Task: estimate the vdW-DF-cx result for Zn incorporated on the Al sublattice in monoclinic AlMoB (space group C2/c) (1 in 10) (remark: doubtful: it includes the strain energy of another functional's geometry).
Answer: substitution energy E_sub 0.40 eV

Task: estimate the GGA-PBEsol result for P substituting for Si (site 3 of 5) in Sn2Ge5Si5 (space group Pm) (1 in 10) (remark: doubtful).
Answer: substitution energy E_sub -0.13 eV

Q: What does PET-OMat-S (machine-learned potential) give for W incorporated on the Zr sublattice in trigonal VZrHfN3 (space group P3m1) (1 in 4)?
A: The substitution energy E_sub is 3.57 eV.

Task: estimate the DFT-LDA result for Bi substituting for Ge in GeSi9 (space group R3m) (1 in 4).
Answer: substitution energy E_sub 1.59 eV

Task: estimate the PBE+D3(BJ) result for Hf incorporated on the Sn sublattice in 2H-SnS2 (1 in 9).
Answer: substitution energy E_sub -2.82 eV

Task: estimate the MACE-MPA-0 (machine-learned potential) result for B incorporated on the N sublattice in tetragonal Zr2CN (space group P4/mmm) (1 in 8).
Answer: substitution energy E_sub 2.96 eV

Q: What does r2SCAN+D3(BJ)-ATM give for Hg incorporated on the Sc sublattice (6-fold site) in monoclinic GaScO3 (space group Cm) (1 in 6) (remark: doubtful: it includes the strain energy of another functional's geometry)?
A: The substitution energy E_sub is 9.69 eV.

Task: estimate the GGA-PBE result for Zn substituting for Al in CuAlGe2P4 (space group I-4) (1 in 4).
Answer: substitution energy E_sub 0.86 eV